YSc₂Al₃N₆ in P3̄m1 by RS-DDH → calculated electronic band gap 0.92 eV
MgPb₂Se₃ in P3̄m1 by HSE06 → cell volume per atom 26.4 Å^3/atom
MgTiRhAl in F4̄3m by LDA (VWN) → effective mass of electrons 1.28 m0
Ti₅MoN₆ in P6̄2m by PET-OMat-S (machine-learned potential) → cell volume per atom 9.8 Å^3/atom